| Crystal | Space group | Functional | Mean electron mass [m_e] |
|---|---|---|---|
| ordered CdTe$_{0.75}$S$_{0.25}$ | Pmn2$_{1}$ | r2SCAN+rVV10 | 0.12 |